Calculated properties

Co2AuS4 (space group I41/amd); PBEsol+DMFT; largest lasting moment of a d shell in the paramagnet: 0.040 μB; largest instantaneous moment of a d shell: 1.320 μB
FeAu4Zn3 (space group P4/mmm); PBEsol+DMFT; largest lasting moment of a d shell in the paramagnet: 2.664 μB; largest instantaneous moment of a d shell: 2.791 μB